Fr$_{2}$NaFeCl$_{6}$(110) surface (#225), 11.0 Å thick | r²SCAN+rVV10 | maximum local spin moment 4.069 μB
Y2CrMnO6 (P21/c), (010) surface, 11.3 Å film | r²SCAN (remark: not the ground state) | maximum local spin moment 3.386 μB